formula; symmetry; case; method; result
TiCoP; Pnma; (010) slab, 3.5 Å film; PBEsol+DMFT; "largest lasting moment of a d shell in the paramagnet 0.196 μB; largest instantaneous moment of a d shell 1.603 μB; mass enhancement of the quasiparticles 1.295"
Ta2MoGa; P4/mmm; Sn incorporated on the Ga sublattice (Sn_Ga), 1 in 8; BEEF-vdW; density of states within about 0.4 eV of the Fermi level 0.603 states/eV per atom
Fe3Al2Si3; P-1; Ta incorporated on the Fe sublattice (Ta_Fe) (12-fold site), 1 in 12; vdW-DF; "net spin moment of the cell 0.999 μB; largest spin moment on one atom 0.495 μB"
GdAuCu4; F-43m; neutral Cu-on-Au antisite (Cu_Au), 24-atom cell; DFT (PBEsol); "density of states within about 0.4 eV of the Fermi level 0.500 states/eV per atom; spin polarisation near the Fermi level -10.00 %; net spin moment of the cell 28.58 μB; largest spin moment on one atom 6.994 μB"